First-principles data

Crystal & Space group & Method & Remark & ρ$_{calc}$ [g cm⁻³] & expt. \\
\hline
strontium cobalt oxide (SrCoO$_3$) & C2/c, no. 15 & r²SCAN+U & elastically unstable & 5.34 & SrCoO3 (perovskite, Pm-3m): density = 5.605 g/cm³ (from unit-cell volume) \\
MgTi5 & P-6m2 & r2SCAN & elastically unstable & 4.05 & - \\
fluorite-type NpH$_2$ & - & r2SCAN & - & 10.4 & density = 10.41 g/cm³ (fluorite) \\
Ge$_2$OF$_4$ & Cc, no. 9 & r²SCAN+rVV10 & elastically unstable & 3.45 & - \\
gamma-Hf(H$_2$PO$_4$)(PO$_4$)·2H$_2$O & - & r²SCAN+rVV10 & - & 3.20 & - \\
SbSe2 & Cm & r²SCAN+rVV10 & - & 5.55 & - \\
scandium nickel germanide (Sc$_{12}$Ni$_6$Ge) & Im$\bar{3}$, no. 204 & r2SCAN & - & 4.48 & - \\
CeSiI & P$\bar{3}$m1, no. 164 & r²SCAN+rVV10 & - & 5.57 & - \\
Ni2In-type Co$_2$Ge & - & r2SCAN & elastically unstable & 9.16 & density = 8.91 g/cm³ (hexagonal) \\
Tl & Fm$\bar{3}$m, no. 225 & r2SCAN & - & 11.4 & Tl (hcp, P63/mmc): density = 11.85 g/cm³ (298 K) \\
calcium cerium tungsten oxide (Ca$_2$CeWO$_6$) & R$\bar{3}$, no. 148 & r²SCAN+U & - & 5.92 & - \\
intermetallic Y$_4$GaAl & C2/c, no. 15 & r2SCAN & - & 4.47 & - \\